We ran HSE03+SOC on TaNiAl2(110) (P4/mmm) (d_slab = 4.0 Å) and found that its density of states N(E) averaged over approximately EF ± 0.2 eV is 0.322 states/eV per atom.